DFT results

- Mg2BiI (I-42d): DFT (PBE) calculated band gap 0.8 eV